Simulation summary

Task: estimate the r2SCAN result for Nb3Au (Pm-3n).
Answer: density 11.13 g/cm^3, mean nearest-neighbour distance 2.685 angstrom, unit cell dimension a 5.216 angstrom and Nb-site bond length averaged over the 14 nearest neighbours 3.031 angstrom
Experimentally, it has a = 5.203 Å (A15, arc-melted, annealed in vacuum 1 week at 1400 C).

Q: What does PBEsol give for ordered ZnS₀.₅Se₀.₅ (P3m1, trigonal) ((0001)-plane biaxial strain: -0.8%)?
A: The Voigt–Reuss–Hill shear modulus is 30.70 GPa, the modulus of elasticity (Hill average) is 81.04 GPa, the single-crystal elastic constant C11 is 118.7 GPa, the single-crystal elastic constant C12 is 58.19 GPa and the single-crystal elastic constant C13 is 44.90 GPa.

Task: estimate the PBE result for wurtzite magnesium selenide.
Answer: energy difference ΔE vs. the rock salt (B1) structure -20.48 meV/atom

Q: What does LDA give for CsYTe₂ (R-3m, rhombohedral)?
A: The total (electronic + ionic) dielectric constant is 13.4.